First-principles data

Q: What does RPBE on r2SCAN geometries give for Ta in solid solution in copper dialuminide (CuAl$_2$) (I4/mcm, #140) (chemical potentials bounded by the elemental phases or spontaneous vacancy formation, competing compounds not considered) (remark: the same calculation in r2SCAN missed its lab check)?
A: The equilibrium activation energy of diffusion by Al vacancies, from its most stable site (Cu-rich) is 1.81 eV and the equilibrium activation energy of diffusion by Al vacancies, from its most stable site (Al-rich) is 2.04 eV.

Task: estimate the r2SCAN result for Ta in solid solution in titanium trialuminide (TiAl$_3$) (I4/mmm, #139) (chemical potentials bounded by the elemental phases or spontaneous vacancy formation, competing compounds not considered) (remark: this method missed its lab check; this route is in doubt).
Answer: equilibrium activation energy of diffusion by Al vacancies, from its most stable site (Ti-rich) 3.17 eV and equilibrium activation energy of diffusion by Al vacancies, from its most stable site (Al-rich) 5.95 eV